CH3|Si6|H at −3% strain with 11×10¹² electrons per cm²; r²SCAN; Stark-induced change in the band gap: -63 meV; gate voltage: 2.66 V; capacitance-equivalent oxide thickness: 1.77 nm
Cl/Si$_5$/NC under 2% compressive strain at a sheet hole density of 2.5×10¹³ cm⁻²; VASP (PBE, rigid bands); Stark-induced change in the band gap: -54 meV; gate voltage: -2.80 V; capacitance-equivalent oxide thickness: 1.65 nm
H|Si1Ge2Si1|F at +3% strain with 10.5×10¹² electrons per cm²; our DFT code (LDA, charged gate); Stark-induced change in the band gap: -44 meV